r²SCAN predicts that Co2Rh (Pnma, No. 62) has a maximum magnetic moment on an individual atom of 2.16 μB, a magnetisation μ_0M of 1.56 T, an abs((N_↑ − N_↓)/(N_↑ + N_↓)) at E_F of 54 % and an energy change from FM to the most stable non-FM ordering of 159 meV per magnetic atom.

r2SCAN+DMFT at 600 K, paramagnetic predicts that PbNiO3 (R3c) (double counting: following, bands: r2scan, kelvin: 600) has an E_g (DMFT, paramagnetic) of 0.0 eV, a largest long-time local moment (z component, paramagnetic DMFT) of 1.85 μB and a highest DMFT-calculated instantaneous local moment along the quantization axis of 1.89 μB.

r²SCAN gives Hf2TiNi9(01-12) surface (R-3m, No. 166) (NM calculation) a surface energy per unit area of 2.5 J/m².

r2SCAN+U predicts that MnB4O7 (Cmcm) has a ρ of 3.71 g/cm3 and a signed distance to the hull of all other phases (positive above) of 31 meV atom⁻¹.